Simulation summary

N vacancy near the interface of pseudomorphic Al0.5Ga0.5N on GaN(0001), in GaN, 1.6 Å from interface 1 (GaN (0001), Ga face, against Al0.5Ga0.5N), 4 Ga neighbours
functional: hybrid DFT (HSE06)
remark: one site in one model; shallow levels aren't counted
charge state with minimum formation energy at the GaN VBM: 3 e
most stable defect charge when the Fermi energy is at the bottom of the GaN conduction band: -1 e

O on N's site with added H near the interface of pseudomorphic Al0.25Ga0.75N on GaN(0001), 3.4 Å into the Al0.25Ga0.75N from interface 1, the Ga face, (0001), of GaN against Al0.25Ga0.75N
functional: hybrid DFT (HSE06)
remark: one site in one model; shallow levels aren't counted; its depth differs with its charge
charge state with minimum formation energy at the GaN VBM: 2 e
most stable defect charge when the Fermi energy is at the bottom of the GaN conduction band: 0.00 e

Ga vacancy near the Al2SiO5/GaN(0001) interface, Ga-face GaN(0001)/Al2SiO5, interface no. 1, 3.5 Å on the GaN side
functional: HISS
remark: one site in one model; shallow levels aren't counted; the defect moves or rebonds away from this site; includes a wider rearrangement of the stack
charge state with minimum formation energy at the GaN VBM: 4 e
most stable defect charge when the Fermi energy is at the bottom of the GaN conduction band: -3 e

Ga dangling bond with three N back-bonds where Mg replaces the Ga, near the Si3N4/GaN interface on the polar faces, Ga-face GaN(0001)/Si3N4, interface no. 1, 0.6 Å on the GaN side
functional: hybrid DFT (HSE06)
remark: one site in one model; shallow levels aren't counted; the defect moves or rebonds away from this site
charge state with minimum formation energy at the GaN VBM: 0.00 e
most stable defect charge when the Fermi energy is at the bottom of the GaN conduction band: -2 e